Calculated properties

At the HISS level, the SnCdS2(11-20) surface [P63mc] (10.2 Å slab) shows a theoretical smallest direct gap of 2.382 eV.
According to r²SCAN, a neutral Si-site vacancy (site 7 of 8) in GeSi11 [Fmm2] (Ge-rich limit, 36-atom supercell) has a formation energy of 3.7 eV.
At the SCAN+rVV10 level, ordered CoSeBr0.5Cl0.5 [P-1] (remark: doubtful) shows a mean electron effective mass of 0.72 electron masses.
At the r2SCAN+D3(BJ)-ATM level, a Mg-for-Ti substitution in Au2Ti [I4/mmm] (doped with 11.1% magnesium) shows a density of states within about 0.4 eV of the Fermi level of 0.489 states/eV per atom, a spin polarisation near the Fermi level of 25.91 %, a net spin moment of the cell of 2.614 μB and a largest spin moment on one atom of 0.567 μB.